SevenNet-0 (machine-learned potential) gives Sc2InAlO6 (space group R3) (remark: without LO-TO splitting) a highest zone-center phonon of 633 cm-1.